DFT results

With PBEsol, we obtain for Co3Ni2 (P-3m1) an a-axis lattice constant of 2.453 Å, a lattice parameter c of 19.90 Å, a crystallographic density D_x of 9.422 g/cm^3 and an average distance from each atom to its closest neighbor of 2.431 Å.
With r2SCAN, we obtain for CoNiAs (P4/nmm) a volume of 12.2 Å3/atom.
With EAM (force field), we obtain for TiMo3 (R-3m) ((11-20) in-plane biaxial strain of -1.5%) a volume of 15.7 Å3/atom.
With PBEsol, we obtain for In3Al3PSb5 (Pmm2) (same cell size and shape as In3Ga3PSb5) an electronic density of states near the Fermi level (within about 0.4 eV) of 0.404 states/eV per atom.
Calculations on NiAu2In3 (P3m1) with SevenNet-l3i5 (machine-learned potential) yield a minimum optical phonon frequency ω_min at the Γ point (imaginary modes negative) of 24.84 cm⁻¹.
With PBEsol, we obtain for Ba6Re2N6O (R-3) (-1.6% biaxial strain in the (0001) plane) an a-axis lattice constant of 7.921 Å, a lattice parameter c of 17.32 Å, a crystallographic density D_x of 6.862 g/cm^3, an average distance from each atom to its closest neighbor of 2.211 Å, a distance from nitrogen to the closest atom in its first coordination shell of 1.806 Å and a maximum first-shell N–neighbour separation r_max of 1.806 Å.
Calculations on HfNi8 (I4/mmm) with MACE-MPA-0 (machine-learned potential) yield a minimum optical phonon frequency ω_min at the Γ point (imaginary modes negative) of 108.9 cm⁻¹.
With HSE06, we obtain for Pb3STe2 (Immm) a calculated smallest valence-to-conduction band gap at the same k-point of 0.939 eV.